First-principles data

formula	space group	functional	N(E_F) including spin-orbit coupling [per eV per atom]
Y2CrPt4Ge3	P-4m2, No. 115	r²SCAN	0.61